Relaxed structures from a DFT study of the reaction Ni(CH2CHCH2)2* → Ni(CH2CHCH2)* + CH2CHCH2* on Ni-terminated δ-Ni2Si(100) (axes b < a < c) precovered with 2.9 N(CH3)2 per nm²

They can include metastable forms and reference structures, such as a clean host or a free molecule. Learned potentials proposed many of the starting structures, and made any amorphous part.

A slab (C6H18N3Ni48Si24), relaxed in rev-vdW-DF2 with the first 32 atoms held:
99
Lattice="10.2355 0 0 -0.551 10.2207 0 0 0 25" pbc="T T F"
Ni 0.311 1.679 6
Ni 7.85 4.234 6
Ni 5.154 6.789 6
Ni 2.457 9.344 6
Ni 4.737 0.949 6.646
Ni 2.041 3.504 6.646
Ni 9.58 6.059 6.646
Ni 6.883 8.614 6.646
Si 9.008 0.055 6.872
Si 6.311 2.61 6.872
Si 3.615 5.165 6.872
Si 0.918 7.72 6.872
Si 2.542 1.332 7.232
Si -0.155 3.887 7.232
Si 7.384 6.443 7.232
Si 4.687 8.998 7.232
Ni 8.507 2.226 7.459
Ni 5.81 4.782 7.459
Ni 3.114 7.337 7.459
Ni 0.417 9.892 7.459
Ni 6.777 0.401 8.104
Ni 4.081 2.956 8.104
Ni 1.384 5.511 8.104
Ni 8.923 8.067 8.104
Ni 0.762 2.154 8.508
Ni 8.3 4.709 8.508
Ni 5.604 7.264 8.508
Ni 2.907 9.819 8.508
Ni 9.268 0.329 9.154
Ni 6.571 2.884 9.154
Ni 3.874 5.439 9.154
Ni 1.178 7.994 9.154
Si 4.999 1.227 9.306
Si 2.297 3.787 9.314
Si 7.152 8.873 9.341
Si 9.83 6.334 9.355
Si 8.723 2.461 9.786
Si 6.03 5.01 9.789
Si 3.348 7.568 9.792
Si 0.655 10.137 9.779
Ni 2.787 1.596 9.886
Ni 0.073 4.132 9.906
Ni 4.928 9.249 9.877
Ni 7.612 6.681 9.958
Ni 1.772 5.966 10.528
Ni 9.35 8.513 10.52
Ni 7.183 0.797 10.599
Ni 4.505 3.426 10.647
Ni 0.341 1.711 11.042
Ni 7.873 4.294 11.02
Ni 5.225 6.798 11.041
Ni 2.498 9.366 11.051
Ni 4.703 0.937 11.524
Ni 2.013 3.473 11.528
Ni 9.548 6.04 11.603
Ni 6.852 8.594 11.587
Si 8.953 0.013 12.187
Si 2.518 1.307 12.177
Ni 8.47 2.217 12.187
Si 6.227 2.504 12.17
Si -0.169 3.874 12.229
Si 3.538 5.048 12.219
Ni 3.108 7.277 12.219
Si 4.657 8.977 12.154
Ni 0.408 9.866 12.221
Si 7.401 6.456 12.346
Si 0.882 7.644 12.319
Ni 5.77 4.704 12.37
Ni 1.359 5.46 12.88
Ni 8.942 8.098 12.859
Ni 6.72 0.334 13.043
Ni 3.999 2.847 13.078
N 6.713 5.705 13.883
H 5.188 7.161 14.11
H 8.224 4.235 14.153
H 1.581 2.873 14.697
C 7.638 4.947 14.746
C 5.857 6.551 14.73
N 6.521 0.12 14.841
H 4.416 0.066 14.896
N 3.682 2.863 14.867
H 8.576 0.358 15.243
H 8.329 5.635 15.266
H 5.694 2.658 15.432
H 5.237 5.917 15.384
H 6.478 7.217 15.356
C 2.366 2.918 15.463
H 7.062 4.388 15.498
C 4.733 9.945 15.479
H 4.66 8.843 15.589
C 7.644 0.086 15.754
C 4.722 2.934 15.863
H 2.233 3.858 16.041
H 2.22 2.079 16.175
H 7.222 9.302 16.21
H 4.795 3.957 16.291
H 5.215 0.146 16.499
H 7.482 0.795 16.594
H 4.505 2.258 16.714
